## cubic Au (Fm-3m), Pd substituting for Au at the unstable stacking fault for 1/6[11-2] slip on (111)
PBEsol on r2SCAN geometries results
remark: not checked against measurements
segregation energy at the site closest to the fault plane (negative = bound): 0.079 eV
segregation energy at the lowest-energy site near the fault (negative = bound): 0.008 eV

## one C atom filling a single Si vacancy 0.6 Å beneath the Co/Si-terminated (100) facet of CoSi, carbon relaxes away from the ideal site
BEEF-vdW on rescaled rev-vdW-DF2 geometries results
remark: the same calculation in rev-vdW-DF2 missed its lab check on pure metals
impurity segregation energy, E(this site) − E(same site type 4.4 Å deep): -0.89 eV

## cubic Ge (Fd-3m), Al_Ge at the (111) CTB, defect charge of -1
PBEsol on rescaled r2SCAN geometries (VASP) results
remark: not checked against measurements
segregation energy at the site closest to the fault plane (negative = bound): 0.008 eV
segregation energy at the lowest-energy site near the fault (negative = bound): -0.003 eV

## cubic AlRh (Pm-3m), substitutional Ru on the Al sublattice at an anti-phase boundary on (110), 1/2[1-11] shift, after a sideways translation away from the ideal geometry
PBEsol on r2SCAN geometries results
remark: not checked against measurements; this method finds another magnetic state
segregation energy at the site closest to the fault plane (negative = bound): -0.632 eV

## cubic Ta (Im-3m), substitutional V solute on the Ta site at a coherent (112) twin boundary, after a lateral shift from the ideal structure
DFT (r2SCAN) results
remark: not checked against measurements
segregation energy at the site closest to the fault plane (negative = bound): 0.023 eV
segregation energy at the lowest-energy site near the fault (negative = bound): -0.040 eV

## hexagonal AlN (P63mc), Li interstitial at the (0001) I1 stacking fault, defect charge of +1
DFT (r2SCAN) results
remark: not checked against measurements
minimum segregation energy over sites in the planar fault, for the side of the polar fault on which the defect has the lower energy, negative if bound to the fault: -0.247 eV

## InAs (F-43m), Zn on In's site at the coherent twin boundary on (111), a rotation twin, charge -1
HSE06 on r2SCAN geometries results
remark: not checked against measurements
dopant segregation energy at the site closest to the fault plane, taken from the side of the polar fault with the lower dopant energy, negative values meaning segregation is favored: 0.016 eV
dopant segregation energy at the most favorable site near the fault, taken from the side of the polar fault with the lower dopant energy, negative values meaning segregation is favored: -0.001 eV

## cubic Mo (Im-3m), interstitial fluorine at a coherent (112) twin boundary
DFT (r2SCAN) results
remark: not checked against measurements; may not be converged with the cell's size
segregation energy for the most stable site in the planar fault, with negative values meaning binding: -1.351 eV